[GGA-PBE] WC-type MoN [P-6m2], (11-20) surface, 8.6 Å film: N(E) within ~0.2 eV of EF = 0.632 states/eV per atom